Computed values

According to rev-vdW-DF2//r2SCAN+rVV10, the reaction O-SiHMe(OEt)* + O3 → O-SiH(OEt)(OOOMe)* (oxidant's insertion; following O-H* + SiHMe(OEt)2 → O-SiHMe(OEt)* + EtOH; the grafted Si is bonded to one O of the surface) on α-cristobalite SiO₂(101) surface with a single-silanol density of 4.9 nm⁻² (1.63 nm² slab cell) (remark: not checked against measurements) has an E_ads before reaction (negative = bound) of -0.22 eV, an energy of the product relative to the separated reactants of -2.62 eV and a reaction energy for the lowest-energy site found, from separated reactants to product of -2.69 eV.